Simulation summary

Experiment gives unstrained WO3 (P21/c) a density of 7.16 g/cm³ (crystalline, approximate). At the DFT (PBEsol) level, cubic tungsten(VI) oxide (+1% (001) biaxial strain) shows a mass per unit volume of 6.881 g/cm^3, a mean NN distance of 1.909 Å, a min. W–1NN distance of 1.898 Å, a longest W–X distance (X = first-shell neighbor) of 1.920 Å and a lattice strain perpendicular to the (001) planes of -0.139 %.